DFT results

- anatase TiO2 (I41/amd) with Cl at 0.781% of the O positions and a dopant density of 4.6 × 10²⁰ /cm³, periodic neutral dopants, r2SCAN lattice of the undoped material, dopant site symmetry m, SOC not included: r2SCAN meta-GGA (remark: not checked against measurements; another form is close in energy, and other methods may prefer it) band velocity relative to the undoped band's (corrected for the array's band folding, at the Fermi surface) 0.96, spectral weight kept by the unfolded band (at the Fermi surface) 96 %, share of the band on Cl (at the Fermi surface) 0.1 %, share of the band on the replaced atom before doping (at the Fermi surface) 0.0 %